Calculated properties

Rh substituting for Sr in tetragonal SrHfO3 [I4/mcm] (1 in 6) was studied in DFT (PBEsol) (remark: doubtful: the cell, or its vacuum, may be too small for this result), where its mean dopant-site bond length (CN = 8) equals 2.615 Å.

Within hybrid DFT (HSE06), substitutional vanadium on the strontium site in strontium orthostannate [#64] (V doping level: 25%) is found to have a mean dopant-site bond length (CN = 8) of 2.323 Å and a ΔV_atom/V_atom of 1.341 %.